DFT results

Within r2SCAN+rVV10, a substrate-free ZrO2 film 3 cation layers thick, cut parallel to the (100) plane of the antipolar Pbca crystal (indexed on a 10.1 × 5.3 × 5.1 Å cell, bare) (remark: not checked against measurements; it may have no barrier to the lower form; only metastable) is found to have a mean M–(μ_2-O) bond distance on the face with the lower vacuum energy level of 1.99 Å, a mean Bader partial charge of O with cation coordination number 2 at the lower-vacuum-level termination of -1.23 e, a mean M–(μ_4-O) bond distance on the face with the lower vacuum energy level of 2.25 Å and a mean Bader partial charge of O with cation coordination number 4 at the lower-vacuum-level termination of -1.37 e.
Within r2SCAN+rVV10, a free-standing Hf0.5Zr0.5O2 slab (parent phase: polar orthorhombic Pca21, orientation: (110), cation layers: 8) (polar axis c, Hf and Zr in alternate planes, at -3% biaxial strain, bare) (remark: not checked against measurements; it may have no barrier to the lower form; only metastable) is found to have an average bond length d_avg of surface O coordinated to 2 metal atoms of 2.01 Å, a mean net Bader charge of surface O coordinated to 2 metal atoms of -1.27 e, an average bond length d_avg of surface O coordinated to 3 metal atoms of 2.08 Å and a mean net Bader charge of surface O coordinated to 3 metal atoms of -1.30 e.
an M-phase (P21/c) HfO2 (110) film with 3 layers of metal ions and vacuum on both sides (bare) was studied in r2SCAN+rVV10 (remark: not checked against measurements; it may have no barrier to the lower form; only metastable), where its mean M–(μ_2-O) bond distance on the face with the lower vacuum energy level equals 2.02 Å, its mean Bader partial charge of O with cation coordination number 2 at the lower-vacuum-level termination equals -1.26 e, its mean M–(μ_3-O) bond distance on the face with the lower vacuum energy level equals 2.18 Å and its mean Bader partial charge of O with cation coordination number 3 at the lower-vacuum-level termination equals -1.34 e.
an unsupported (110) slab of rutile TiO2 (space group P42/mnm) containing 3 cation layers (bare) was studied in r2SCAN+rVV10 (remark: not checked against measurements), where its average bond length d_avg of surface O coordinated to 2 metal atoms equals 1.83 Å, its mean net Bader charge of surface O coordinated to 2 metal atoms equals -1.04 e, its average bond length d_avg of surface O coordinated to 3 metal atoms equals 1.96 Å and its mean net Bader charge of surface O coordinated to 3 metal atoms equals -1.19 e.
a free-standing (001) film of 3 cation layers cut from rutile (P42/mnm) SnO2 (bare) was studied in r2SCAN+rVV10 (remark: not checked against measurements), where its average bond length d_avg of surface O coordinated to 2 metal atoms equals 2.07 Å and its mean net Bader charge of surface O coordinated to 2 metal atoms equals -1.15 e.